Computed values

According to GGA-PBEsol, a (112̄0) slab of HfWN [P3m1, trigonal] (thickness t = 7.8 Å) has a surface energy of 2.66 J/m². At the HSE level, a (0 0 1) slab of Cu₆Zn₅Ge [P2/m, monoclinic] (thickness t = 12.7 Å) shows a density of states within about 0.2 eV of the Fermi level of 0.223 states/eV per atom. According to HSE12, ordered Ba₀.₅Ca₁.₅Ag₂SeTeF₂ [I4mm, tetragonal] (remark: doubtful: it includes the strain energy of another functional's geometry) has an energy of mixing from Ba2Ag2SeTeF2 and Ca2Ag2SeTeF2 in the P4mm structure of 8.466 meV/atom. At the r²SCAN level, a substitutional Sr impurity at the Ba site (Sr_{Ba}) in BaPt₂Ga₂ [I4/mmm, tetragonal] (1 out of 5) shows a lattice constant a of 4.382 Å, a lattice constant c of 11.00 Å, a mean distance from the doped site to its 16 nearest neighbours of 3.452 Å and a change in volume per atom of -1.279 %. At the r²SCAN level, a substitutional Bi impurity at the Ta site (Bi_{Ta}) in TiTaMoRu [F4̄3m, cubic] (1 out of 8) shows a substitution energy of 2.28 eV. At the HSE level, a substitutional N impurity at the C site (N_{C}) (next to 2 Ta and 4 Ti) in Ti₅Ta₃C₄ [Cm, monoclinic] (1 out of 8) shows a density of states within about 0.4 eV of the Fermi level of 0.439 states/eV per atom. According to GGA-PBEsol, VWTaC3 [P3m1] (remark: without LO-TO splitting) has a top optical phonon of 686 cm⁻¹. According to optB88-vdW, a neutral Co-on-Ge antisite in Zr3Co4Ge2Si2 [Immm] (33-atom cell) has a density of states within about 0.4 eV of the Fermi level of 0.789 states/eV per atom. According to HSE, a (0 1 0) slab of Mg₃S₂Se [Immm, orthorhombic] (thickness t = 5.3 Å) has a theoretical smallest direct gap of 3.447 eV. According to r²SCAN+rVV10, a (1 0 0) slab of NiTa₂O₆ [P4₂/mnm, tetragonal] (thickness t = 4.7 Å) has a largest spin moment on one atom of 1.665 μB. At the GGA-PBEsol level, a (1 0 0) slab of SrZnIn₂Sn [I4mm, tetragonal] (thickness t = 7.1 Å) shows a surface energy of 0.61 J/m². At the rVV10 level, an isolated sheet of Sc₂CF₂ [P3̄m1, trigonal] (4 layers thick) shows an ionization potential of 5.10 eV. According to r²SCAN, a neutral Ga interstitial in NbGaF6 [P312] (24-atom cell, from the pure elements) (remark: doubtful: it includes the strain energy of another functional's geometry) has a defect formation energy of 0.98 eV. At the GGA-PBEsol level, Cl substituting for C (site 1 of 4) in Hf5ZrC4N2 [P3m1] (1 in 16) shows a substitution energy of 2.68 eV. At the SOGGA level, V6Cu3Ag [Amm2] (remark: doubtful: it includes the strain energy of another functional's geometry) shows an energy of mixing from V3Cu2 and V3Ag2 in the I4/mmm structure of 24.03 meV/atom. According to r²SCAN, LiMgCl₂Br [P2₁/m, monoclinic] has a mean electron mass of 0.38 electron masses. At the r²SCAN0 level, Mg₂TiO₄ [Pbam, orthorhombic] shows a theoretical widest gap near the Fermi level of 5.329 eV and a theoretical gap between filled and empty levels of 5.329 eV. According to PET-OMat-S (machine-learned potential), Cr substituting for Mn in MnPtSe4 [C2/m] (1 in 6) (remark: not the ground state; doubtful: it includes the strain energy of another functional's geometry) has a substitution energy of -0.05 eV. At the HSE06+D3(BJ) level, Sn substituting for Hf (10-fold site) in Hf3Te2 [I4/mmm] (1 in 15) shows a density of states within about 0.4 eV of the Fermi level of 0.340 states/eV per atom. According to HSE06+D3(BJ), an isolated sheet of ordered PtSe₁.₅Te₀.₅ [Pm, monoclinic] (2 layers thick) (remark: doubtful: this k-mesh is coarse for a metal) has an electron affinity of 4.07 eV. According to r²SCAN, Au₄In₄Sn₃Bi [Pm, monoclinic] has a mean distance from Bi to its 3 nearest neighbours of 2.944 Å and a mean distance from Sn to its 3 nearest neighbours of 2.874 Å. According to r²SCAN, Co₇Pd₄Ni₅ [Pmm2, orthorhombic] has a density of states within about 0.4 eV of the Fermi level of 0.993 states/eV per atom, a spin polarisation near the Fermi level of -72.36 % and a largest spin moment on one atom of 2.120 μB. According to HISS, Rb₂PdH₄ [P4₂/mnm, tetragonal] has a theoretical band gap of 4.85 eV. According to DFT-LDA, the (100) surface of Ta4W3Mo4 [C2/m] (14.3 Å film) has a density of states within about 0.2 eV of the Fermi level of 0.758 states/eV per atom.